Calculated properties

| Crystal | Case | Method | Remark | Result |
|---|---|---|---|---|
| gas-phase reaction Sn(OiPr)2 → Sn(OiPr) + OiPr | - | CCSD(T)//PBE0-D3(BJ) | not checked against measurements | bond strength as the dissociation enthalpy at T = 298 K 356.2 kJ/mol |
| the gas-phase reaction TiF3Cl → TiF2Cl + F | - | r²SCAN-D4//PBE0-D3(BJ) | - | bond strength as the dissociation enthalpy at T = 298 K 573.8 kJ/mol |
| gas-phase reaction Pb(OiPr)4 → Pb(OiPr)3 + OiPr | - | PBE0-D3(BJ) | not checked against measurements | bond strength as the dissociation enthalpy at T = 298 K 176.8 kJ/mol; reaction entropy ΔSr (298 K, 1 bar) 208 J/(mol K) |
| gas-phase reaction WCl5(PMe3) → WCl5 + PMe3 | - | PBE0-D3(BJ) | this method missed its lab check; spin-orbit coupling is treated only roughly | bond strength as the dissociation enthalpy at T = 298 K 153.9 kJ/mol; reaction entropy ΔSr (298 K, 1 bar) 165 J/(mol K) |
| the gas-phase reaction ZnMe2(NHMe2) → ZnMe2 + HNMe2 | - | ωB97M(2)//PBE0-D3(BJ) | not checked against measurements | bond strength as the dissociation enthalpy at T = 298 K 40.1 kJ/mol |
| gas-phase reaction SiCl3(OSiH3) → SiCl3 + OSiH3 | - | ωB97M(2)//PBE0-D3(BJ) | not checked against measurements | bond strength as the dissociation enthalpy at T = 298 K 566.3 kJ/mol |
| gas-phase reaction GeH3F → GeH2F + H | - | CCSD(T)//PBE0-D3(BJ) | - | bond strength as the dissociation enthalpy at T = 298 K 359.0 kJ/mol |
| gas-phase reaction Y(triaz)3 → Y(triaz)2 + triaz | triaz: 1,3-diisopropyltriazenido | r²SCAN-D4//PBE0-D3(BJ) | not checked against measurements; the functionals disagree widely | bond strength as the dissociation enthalpy at T = 298 K 443.6 kJ/mol |
| gas-phase reaction Se(SiH3)2 → Se(SiH3) + SiH3 | - | ωB97M(2)//PBE0-D3(BJ) | - | bond strength as the dissociation enthalpy at T = 298 K 324.7 kJ/mol |
| gas-phase reaction Hf(NMe2)3(SMe) → Hf(NMe2)3 + SMe | - | ωB97M-V//PBE0-D3(BJ) | not checked against measurements | bond strength as the dissociation enthalpy at T = 298 K 394.9 kJ/mol; Gibbs energy change on reaction at 298 K and 1 bar 347 kJ/mol; Gibbs energy change on reaction at 500 K and 1 bar 312 kJ/mol; Gibbs energy change on reaction at 700 K and 1 bar 276 kJ/mol |
| gas-phase reaction YPhCl2 → YCl2 + Ph | - | r²SCAN-D4//PBE0-D3(BJ) | not checked against measurements | bond strength as the dissociation enthalpy at T = 298 K 314.5 kJ/mol |
| gas-phase reaction Zn(allyl)Me → ZnMe + allyl | - | PBE0-D3(BJ) | not checked against measurements | bond strength as the dissociation enthalpy at T = 298 K 225.5 kJ/mol; reaction entropy ΔSr (298 K, 1 bar) 140 J/(mol K) |